Computed values

r²SCAN+SOC run on CuInSeS (P1), P1 order with 58% unlike pairs (remark: doubtful: it includes the strain energy of another functional's geometry) finished: E_f = -0.57 eV atom⁻¹
MS-PBEl run on YSiGe (P6̄m2, no. 187), P6̄m2 ordered phase, 100% dissimilar pairs (remark: doubtful: it includes the strain energy of another functional's geometry) finished: E_f = -0.45 eV atom⁻¹
LDA+U run on MnUBa₂S₆ (Fm3̄m, no. 225) finished: net magnetic moment μ = 0.50 μ_B/atom
MACE-MPA-0 (machine-learned potential) run on Pt₄Co₂Ni₅ (Cm, no. 8) finished: volume = 12.9 Å³ per atom
WC run on Al₅RhTa (P4/mmm, no. 123), same cell size and shape as ZrRhAl₅ finished: density of electronic states g(E) within roughly 0.2 eV on either side of the Fermi level = 0.492 states/eV per atom
DFT (PBEsol) run on Ga₅FeU (P4/mmm, no. 123) finished: density ρ = 9.155 g/cc, average nearest-neighbour interatomic distance = 2.587 Å, lattice parameter a = 4.200 Å, c-axis lattice parameter = 6.607 Å, mean Fe-site bond distance (CN = 8) = 2.451 Å; vs experiment: a = 4.261, c = 6.734 Å (HoGa5Co type)
DFT (PBEsol) run on ordered K₀.₅Li₀.₅NbS₃ (R3, no. 146), biaxially strained by +2% in the (101̄0) plane (remark: doubtful) finished: electron effective mass m* = 1.11 m_0
DFT (r2SCAN) run on Ga₃NiCo₂ (P4/mmm, no. 123), biaxially strained by -0.5% in the (001) plane finished: volume = 11.6 Å³ per atom